a-Ti30Al45N25, generated by melt quenching | PBEsol (remark: its elements have begun to separate, so it may depend on the cell's size; a learned potential made the glass) | typical distance from each N atom to its closest N neighbor 2.76 Å | characteristic distance from N to its nearest Ti neighbour 2.00 Å | characteristic distance from N to its nearest Al neighbour 1.94 Å | typical distance from each Ti atom to its closest Ti neighbor 2.80 Å | characteristic distance from Ti to its nearest Al neighbour 2.71 Å | typical distance from each Al atom to its closest Al neighbor 2.64 Å
gallium zinc oxide (amorphous, 1 Ga per 5 Zn), O atom (bonded to 1 Ga and 2 Zn; 2.91 Å from the defect) at an O vacancy holding one H (charge +1; as H on metal; the missing O was bonded to 1 Ga and 3 Zn; nearest metals Ga at 1.8 Å, Zn at 2.0 Å, Zn at 2.5 Å, Zn at 2.7 Å and Ga at 3.2 Å) | LAK on r²SCAN geometries (remark: such values missed their lab check; a learned potential made the glass) | ¹⁷O quadrupolar coupling constant C_Q 3.75 MHz
O vacancy near the interface of monoclinic HfO2(001) on amorphous SiO2, 6.2 Å into the a-SiO2 from interface 1 | HISS (remark: one site in one model; shallow levels aren't counted; includes a wider rearrangement of the stack) | stable charge q for E_F at the VBM of monoclinic HfO2 2 e | stable q for E_F = CBM of monoclinic HfO2 0.00 e
hydroxylated α-cristobalite SiO2(101) (single silanols, 4.9 OH/nm²), band of the bend of CH bonded to two C and Ru (mixed with the C-C stretch of CH bonded to two C and Ru; the highest in wavenumber of 3 such; 2 modes per cell) at the reacting site before the step O-Ru(EtCp)* + N2H4 → O-Ru(NHNH2)* + EtCpH (earlier: Ru(EtCp)(dmpd) binds at O-H and loses dmpd as Hdmpd; dmpd = 2,4-dimethylpentadienyl), cell covering 1.6 square nanometres | rev-vdW-DF2 (remark: such values missed their lab check in r2SCAN+rVV10) | harmonic vibrational frequency (intensity-weighted average) 1190 cm-1
a-La2Hf2O7, reaction La-O + H2O → La-OH + H-O of one molecule with one La-O bond, a 2.5-Å bond chosen so that the product is low in energy, with 7 O on the attacked La and 2 Hf plus 1 La on the leaving O at 105° and 108° to the bond | r²SCAN+rVV10 (remark: barely checked against measurements; a learned potential made the glass; other bonds change too; probably about 0.2 eV too low, to judge by coupled cluster on molecules; the search is unsure in glasses with a metal; the attacked bond doesn't fully break; the energy may include a settling of the glass) | transition-state energy relative to the gas-phase molecule and pristine glass -0.20 eV
individual tantalum atom adsorbed on the (111) surface of copper under an equibiaxial compressive strain of 3% | RPBE (remark: not checked against measurements) | lowest-barrier direction's hop activation energy 0.038 eV
the reaction Al(N(CH3)2)2I* → Al(N(CH3)2)I* + N(CH3)2* on Al/Cu-terminated η2-CuAl(001) (axes b < c < a) | r²SCAN+rVV10//rev-vdW-DF2 (remark: the same calculation in rev-vdW-DF2 missed its lab check; the barrier may be too low, as DFT didn't follow the whole path) | activation energy from the adsorbed reactant 1.11 eV | apparent activation energy relative to the gas-phase reactant -2.29 eV
ordered Hf0.5Zr0.5O2 (Pc, #7), Sr dopant on a Hf site adjacent to an Y dopant on a Hf site, polar orthorhombic phase, Hf and Zr in alternate (001) planes, charge -1, atom: O with 1 O at 1.49 Å, 1 Zr at 2.14 Å, 1 Y at 2.24 Å and 1 Sr at 2.48 Å, 2.2 Å from the defect | PBEsol ΔSCF on r²SCAN geometries (remark: such values missed their lab check; less sure, as charge may have moved towards the hole) | oxygen 1s core-electron binding energy minus its value at the same site in the defect-free lattice 2.55 eV | O 1s binding energy minus its site-averaged value in the defect-free lattice 2.32 eV
the aqueous oxidation of the Si-Si bond of Si(SiH3)2(OH)-SiH3 (a cluster model of silicon) by H2O2, 4 further explicit waters, etchant at 1 mol/L, multistep oxidation | r²SCAN-D4/SMD//B3LYP-D4 (remark: this method missed its lab check; in ωB97M-V/SMD it lies below a neighboring minimum, so is no barrier from that side) | ΔG at 25 °C from the separated reactants to the first transition state (Si–O bond formation with hydrogen transfer) 61.0 kJ/mol
gallium zinc oxide (amorphous, 5 Ga per 1 Zn), O atom (bonded to 2 Ga and 1 Zn; 2.85 Å from the defect) at an O vacancy holding two H (charge +2; as one H on metal and a hydroxyl; the missing O was bonded to 3 Ga; nearest metals Ga at 1.6 Å, Ga at 2.6 Å, Ga at 3.0 Å, Ga at 3.3 Å and Ga at 3.3 Å) | r2SCAN (remark: such values missed their lab check; a learned potential made the glass) | ¹⁷O quadrupolar coupling constant C_Q -5.71 MHz | EFG asymmetry parameter η 0.28
TiO2(101) (anatase, clean surface), ordered monolayer of the phosphonic acid C12H24F3O3P (R-PO(OH)2 → RPO3H* + H*, R = 12,12,12-trifluorododecyl, H* on a surface anion), 3.45 molecules/nm², 2 per cell | BEEF-vdW on rev-vdW-DF2 geometries (remark: not checked against measurements) | energy change per molecule on reaction of the gas with the uncoated surface (negative if energy is released) -2.42 eV
gallium zinc oxide (amorphous, 2 Ga per 1 Zn), O atom (neighbours Ga at 1.84 Å (which has 4 O), Ga at 1.84 Å (5 O), Zn at 2.05 Å (4 O)), non-defective cell, melt-quench realization 5, spectrum broadened by 1 eV, photon energies calibrated using the experimental ZnO peak | r²SCAN with half a core hole (remark: such values missed their lab check; a learned potential made the glass) | oxygen K-edge XAS onset (0.25 Mb cross-section threshold) 532.43 eV | O K-edge XAS centroid (528–548 eV) 539.14 eV | O K-edge XANES peak energy (peak 1 of 2) 535.5 eV | O K-edge absorption peak energy (2nd of 2 peaks) 537.8 eV
the aqueous oxidation of the Al-As bond of AlCl2(H2O)-AsH2 (a cluster model of AlAs) by Br2, 3 further explicit waters, etchant at 1 mol/L, multistep oxidation | ωB97M-V/C-PCM//B3LYP-D4 (remark: this method missed its lab check; no saddle was found, so a constrained structure stands in for it; includes the metal's uptake of water; the metal may hold too few waters) | Gibbs energy of the first transition state relative to the separated reactants, As-Br forms and Br-Br breaks, 25 °C 5.1 kJ/mol
Si diffusion along the Σ3 (112)[1-10] symmetric tilt grain boundary in bcc W | PBEsol (remark: the same calculation in r2SCAN missed its lab check) | ΔE for moving the solute from its most stable bulk W site to the segregation site (negative = downhill) -0.33 eV
2H-WS2 (P63/mmc) with Os on 4.17% of the W sites (7.7×10²⁰ cm⁻³), bulk layered crystal, periodic array of neutral dopants, at the undoped r2SCAN+rVV10 lattice, site symmetry mm2, no spin-orbit coupling | r²SCAN on r²SCAN+rVV10 geometries (remark: not checked against measurements) | host-core-aligned shift of the conduction band minimum (CBM) with doping -0.071 eV | CBM spectral weight 82 % | CBM weight on Os 5.6 %
4H-silicon carbide, Cd dopant on a Si site, 4H polytype, charge 0, spin 1, on the hexagonal site of Si, about Cs symmetry, nucleus: Si with 4 C at 1.85 to 1.89 Å, 1.85 Å from the atom with the most spin, mean of 2 alike | HSE06 (remark: rough, as it's sensitive to the k-mesh; the isotropic part lacks core polarization) | A_iso(²⁹Si) 13.2 MHz | silicon-29 dipolar hyperfine coupling constant (A∥ − A_iso)/2 -0.76 MHz